Calculated properties

Mo2 Nb1 V1 [Fm-3m] / PBEsol / lowest zone-centre optic mode frequency (negative when imaginary) 206.8 1/cm
Au2 Y3 Zn1 [P4/mmm] / PET-OMAD-S (machine-learned potential) / lowest zone-centre optic mode frequency (negative when imaginary) 51.14 1/cm
Rb2CaZn2Se4 [C2/m] / PBEsol / lowest zone-centre optic mode frequency (negative when imaginary) 55.87 1/cm
Au2 Ba1 In1 Zn1 [I-4m2] / PET-OMat-S (machine-learned potential) / lowest zone-centre optic mode frequency (negative when imaginary) 45.49 1/cm
Al4 Cu3 Ir4 Mo1 [C2] / PET-OMat-S (machine-learned potential) / lowest zone-centre optic mode frequency (negative when imaginary) 73.24 1/cm
Pd4SiP [I41/amd] / PBEsol / lowest zone-centre optic mode frequency (negative when imaginary) 73.60 1/cm
Ge1 Mo1 O2 [R-3m] / PBEsol / lowest zone-centre optic mode frequency (negative when imaginary) 75.74 1/cm
Al4 Co3 [R-3m] / EAM (force field) / lowest zone-centre optic mode frequency (negative when imaginary) 146.0 1/cm
Cr1 Mn4 Nb5 [P4/mmm] / PET-OMat-S (machine-learned potential) / lowest zone-centre optic mode frequency (negative when imaginary) 56.47 1/cm
B2 Hf2 In1 [Cmmm] / PET-MAD-S 1.6 (machine-learned potential) (remark: doubtful: it relaxed to a cell whose proportions differ from the given one's by over 8%) / lowest zone-centre optic mode frequency (negative when imaginary) 64.95 1/cm
CuAlGe [F-43m] / PET-MAD-S 1.6 (machine-learned potential) / lowest zone-centre optic mode frequency (negative when imaginary) 200.2 1/cm
C5 Ta3 V2 [C2/m] / PET-OMAD-S (machine-learned potential) / lowest zone-centre optic mode frequency (negative when imaginary) 98.71 1/cm
Ga1 Pd1 Rh1 Zn1 [F-43m] / PET-MAD-S 1.6 (machine-learned potential) / lowest zone-centre optic mode frequency (negative when imaginary) 159.2 1/cm
TiNb2Sn [F-43m] / PBEsol / lowest zone-centre optic mode frequency (negative when imaginary) 156.5 1/cm
Cu1 La2 Mg4 Pt1 [Amm2] / PET-OMAD-S (machine-learned potential) / lowest zone-centre optic mode frequency (negative when imaginary) 65.81 1/cm
Hf1 Ni5 Sc4 [P4/mmm] / MACE-MPA-0 (machine-learned potential) / lowest zone-centre optic mode frequency (negative when imaginary) 44.95 1/cm
As1 Cu1 Te3 [Cmc2<sub>1</sub>] / MACE-MPA-0 (machine-learned potential) / lowest zone-centre optic mode frequency (negative when imaginary) 12.45 1/cm
Ba1 O3 Sn2 [Imma] / SevenNet-l3i5 (machine-learned potential) (remark: doubtful: it relaxed to a cell whose proportions differ from the given one's by over 8%) / lowest zone-centre optic mode frequency (negative when imaginary) 47.45 1/cm
Mg1 N6 Ti5 [C2/m] / PBEsol / lowest zone-centre optic mode frequency (negative when imaginary) 201.4 1/cm
LaPdZnGe2 [I-4m2] / PBEsol / lowest zone-centre optic mode frequency (negative when imaginary) 39.31 1/cm
Ge1 Ir6 Zn5 [Cmmm] / PBEsol / lowest zone-centre optic mode frequency (negative when imaginary) 57.78 1/cm
Ag1 Pd6 Zn2 [Fmmm] / PET-OMAD-S (machine-learned potential) / lowest zone-centre optic mode frequency (negative when imaginary) 85.55 1/cm
Rh4Co [I4/m] / PBEsol / lowest zone-centre optic mode frequency (negative when imaginary) 167.0 1/cm
Al3 Co2 Mn1 [P4/mmm] / PBEsol / lowest zone-centre optic mode frequency (negative when imaginary) 168.7 1/cm
Co1 P1 Se1 [P2<sub>1</sub>/c] / PBEsol / lowest zone-centre optic mode frequency (negative when imaginary) 130.2 1/cm
Ba2CN2Br2 [C2/m] / PBEsol / lowest zone-centre optic mode frequency (negative when imaginary) 61.02 1/cm
Cu3 Ti1 [P6<sub>3</sub>/mmc] / PBEsol / lowest zone-centre optic mode frequency (negative when imaginary) 60.45 1/cm
Sr5N2S2 [C2/m] / PET-OMAD-S (machine-learned potential) / lowest zone-centre optic mode frequency (negative when imaginary) 62.14 1/cm
As2 La1 Zn1 [P4/nmm] / PBEsol / lowest zone-centre optic mode frequency (negative when imaginary) 55.52 1/cm
Mg1 S3 Y2 [P-3m1] / PBEsol / lowest zone-centre optic mode frequency (negative when imaginary) 124.6 1/cm
eta-Ti<sub>3</sub>N<sub>2</sub> / PBEsol / lowest zone-centre optic mode frequency (negative when imaginary) 139.7 1/cm
SrTaIr [P4/nmm] / PET-MAD-S 1.6 (machine-learned potential) / lowest zone-centre optic mode frequency (negative when imaginary) 75.72 1/cm